First-principles data

V2S3 (R-3c), at 4 GPa; LDA; volume per atom 14.3 Å³ per atom